Simulation summary

crystal  space group  functional  R(450 nm) [%]  R(550 nm) [%]  R(633 nm) [%]  R(650 nm) [%]
TcNb2Ta2  No. 139  DFT-r2SCAN  56  55  57  58
MnLaSi  No. 129  DFT-r2SCAN  47  49  48  48